Simulation summary

| Compound | Case | Theory | Remark | Result |
|---|---|---|---|---|
| the reaction Co(tmeda)Cl2* + AlI2* → Co(tmeda)Cl* + AlClI2* on Al/Co-terminated CoAl(110) | tmeda: tetramethylethylenediamine | rev-vdW-DF2 | the barrier may be far too high, as the path may not begin at the reactant's lowest pose; further bonds break past the saddle | Co-Cl separation at the saddle point for the dissociating bond 2.25 Å; dTS(Cl-Al), forming bond 2.49 Å; magnitude of the TS imaginary frequency with the slab atoms held fixed 66 cm^-1; q_ads(TS), net Bader charge 0.14 e; zero-point energy correction to the forward activation energy 0.03 eV |
| CoCl₂* → CoCl* + Cl* on the Si-terminated CoSi₂(111) surface | - | rev-vdW-DF2 | - | Co-Cl separation at the saddle point for the dissociating bond 2.66 Å; magnitude of the TS imaginary frequency with the slab atoms held fixed 98 cm^-1; q_ads(TS), net Bader charge -1.06 e; zero-point energy correction to the forward activation energy -0.01 eV |